compound  system  method  remark  ¹⁷O quadrupole coupling constant (C_Q) [MHz]
amorphous InGaZnO4 of low density (4.75 g/cm³)  O atom (bonded to 1 In, 1 Ga and 1 Zn; 3.86 Å from the defect) at interstitial H (charge -1; as H on metal; nearest metals Ga at 1.6 Å, Zn at 2.4 Å, Ga at 3.3 Å, Zn at 3.4 Å and Zn at 3.5 Å)  HSE06 on r2SCAN geometries  such values missed their lab check; a learned potential made the glass; usually not the lowest form at this charge  -4.40